| Crystal | Space group | Functional | Absorption cross section per unit volume of a small sphere in water from 400 to 700 nm [μm²/μm³] | Absorption cross section per unit volume of a small sphere in water from 700 to 1350 nm [μm²/μm³] |
|---|---|---|---|---|
| Rb4Au7Sn2 | R-3m | r2SCAN | 19 | 7.0 |
| PtTi2Se6 | C2/m | r²SCAN+rVV10 | 10 | 4.2 |
| RuRhAlSi | F-43m | r2SCAN | 13 | 6.1 |
| CuFeLa2N | P4/mmm, tetragonal | r2SCAN | 21 | 8.0 |
| GaAuHf6 | Pm-3, cubic | r2SCAN | 16 | 3.5 |
| Sc6IrPt5 | Cmmm | r2SCAN | 31 | 5.3 |
| Sr3Ga2Al3 | P63/mmc | r2SCAN | 16 | 5.3 |
| In3Pt2Ba3 | Cmcm, orthorhombic | r2SCAN | 24 | 7.8 |
| SnAl4Zn3Ba2 | P-4m2, tetragonal | r2SCAN | 12 | 6.2 |
| ordered ZnIn0.5Ga2.5 | Immm, orthorhombic | r2SCAN | 4.2 | 1.3 |
| NiZrSi2 | Immm, orthorhombic | r2SCAN | 12 | 4.8 |
| IrRhLa3 | C2/m, monoclinic | r2SCAN | 14 | 6.5 |
| AlIr2Ca2 | Immm, orthorhombic | r2SCAN | 17 | 6.4 |
| Ag2Sr3Ge3 | Cmcm, orthorhombic | r2SCAN | 17 | 7.2 |
| La6Ge2SiTe3 | C2/m, monoclinic | r²SCAN+rVV10 | 13 | 6.4 |
| ZnBaSi | Pmmm, orthorhombic | r2SCAN | 14 | 7.4 |
| Zn6Pd4La | P-6m2, hexagonal | r2SCAN | 26 | 2.2 |
| Sc5Si2Bi2 | Cmce, orthorhombic | r2SCAN | 14 | 5.1 |
| PtBiTeO6 | P-31c, trigonal | r2SCAN | 5.8 | 14 |
| HgPdLa | P-62m, hexagonal | r2SCAN | 20 | 6.6 |
| LaSc4S6 | Cmcm | r2SCAN | 12 | 22 |
| MnWSrP2 | I-4m2, tetragonal | r2SCAN | 17 | 8.3 |
| Sn2SrBa2Sb4 | C2/m, monoclinic | r²SCAN+rVV10 | 12 | 6.0 |
| Ga2ZnMgSr | I-4m2, tetragonal | r2SCAN | 17 | 8.3 |
| Ni4MgCa | F-43m, cubic | r2SCAN | 24 | 4.4 |
| Ga5Ag2Mg4 | P2/m, monoclinic | r2SCAN | 8.3 | 1.6 |
| LaMgPt4Ga2 | R-3m | r2SCAN | 23 | 3.7 |
| La6C2NSe3 | C2/m, monoclinic | r2SCAN | 8.7 | 5.4 |
| Bi2Au9Ca | P6_3/mmc, hexagonal | r2SCAN | 16 | 5.1 |
| Fe4ZrB2 | P4_2/mnm, tetragonal | r2SCAN | 15 | 4.6 |
| IrRuCaSi2 | I-4m2, tetragonal | r2SCAN | 18 | 6.7 |
| Mg5Au2 | C2/c | r2SCAN | 13 | 2.3 |